Computed values

At the PBEsol level, ordered Li3Cd0.5Zn0.5 (space group R-3m) shows a density of states N(E) averaged over approximately EF ± 0.2 eV of 0.449 states/eV per atom, a C11 of 53.82 GPa, a C12 of 22.79 GPa, a C13 of 14.77 GPa, a C33 of 65.29 GPa and a C44 of 6.06 GPa.
At the PBE+U level, EuOs2C2 (space group Fddd) shows an E_form of 0.15 eV/atom.